Simulation summary

formula & theory & log10 of the free hole concentration p in cm⁻³ & acceptor depth [eV] & thermodynamic supersaturation [eV] \\
\hline
GaAs with 50% GaP, doped with 10^18.1 cm⁻³ Mg, grown at 1000 °C with anion share 0.8 and 10^−2 bar of hydrogen, annealed at 500 °C & r2SCAN & 18.02 & 0.0300 & -0.683 \\